When HfCr₂Sr₃O₉ (C2, no. 5) is calculated with r2SCAN+U, the quadrupole coupling size (Hf) is 322 MHz and the highest NQR line (Hf) is 61.9 MHz.
When K₈OI₃Cl₃ (R3̄m, no. 166) is calculated with r2SCAN+rVV10, the quadrupole coupling size (I) is 109 MHz, the highest NQR line (I) is 29.1 MHz, the field gradient Vzz (Cl) is 0.74 ×10²¹ V/m², the field gradient's asymmetry (Cl) is 0.99, the quadrupole coupling size (Cl) is 1.47 MHz and the highest NQR line (Cl) is 0.845 MHz.
When Sc3Pd2PtIn3 (P-62m) is calculated with r2SCAN, the quadrupole coupling size (Pd) is 237 MHz, the highest NQR line (Pd) is 71.1 MHz, the field gradient Vzz (In) is 9.06 ×10²¹ V/m², the field gradient's asymmetry (In) is 0.41, the quadrupole coupling size (In) is 169 MHz and the highest NQR line (In) is 27.8 MHz.
When CuRh₉Nb₂ (P4/mmm, no. 123) is calculated with r2SCAN, the quadrupole coupling size (Cu) is 4.06 MHz and the highest NQR line (Cu) is 2.03 MHz.
We ran r2SCAN on HfTiGe2Sb2 (P4mm) and found that its quadrupole coupling size (Ti) is 11.0 MHz, its highest NQR line (Ti) is 2.36 MHz, its field gradient Vzz (Ge) is -15.0 ×10²¹ V/m², its field gradient's asymmetry (Ge) is 0.04, its quadrupole coupling size (Ge) is 70.9 MHz and its highest NQR line (Ge) is 11.8 MHz.
When Rh₂Mg₃Sc₃ (P6̄2m, no. 189) is calculated with r2SCAN, the quadrupole coupling size (Mg) is 7.26 MHz, the highest NQR line (Mg) is 1.95 MHz, the field gradient Vzz (Rh) is 4.26 ×10²¹ V/m² and the field gradient's asymmetry (Rh) is 0.00.
When ZrBiGe₂O₈ (I4̄m2, no. 119) is calculated with r2SCAN, the quadrupole coupling size (Zr) is 11.5 MHz and the highest NQR line (Zr) is 3.44 MHz.
When KTlS₂H₂ (I4/m, no. 87) is calculated with r2SCAN, the quadrupole coupling size (S) is 26.8 MHz and the highest NQR line (S) is 13.4 MHz.
When Mn₂NiCl₆ (C2/m, no. 12) is calculated with r2SCAN+U+rVV10, the quadrupole coupling size (Mn) is 7.15 MHz and the highest NQR line (Mn) is 2.09 MHz.
We ran r2SCAN+U+rVV10 on C₁₄H₁₈N₂Ni₂O₁₄ (P1̄, no. 2) and found that its quadrupole coupling size (Ni) is 14.9 MHz and its highest NQR line (Ni) is 7.44 MHz.
We ran r2SCAN on BiZrHfAs (P3̄m1, no. 164) and found that its quadrupole coupling size (Zr) is 6.68 MHz, its highest NQR line (Zr) is 2.01 MHz, its field gradient Vzz (Bi) is -10.6 ×10²¹ V/m², its field gradient's asymmetry (Bi) is 0.00, its quadrupole coupling size (Bi) is 108 MHz and its highest NQR line (Bi) is 18.0 MHz.
When GaPt₂Ge (Pmmn, no. 59) is calculated with r2SCAN, the quadrupole coupling size (Ge) is 12.5 MHz and the highest NQR line (Ge) is 2.03 MHz.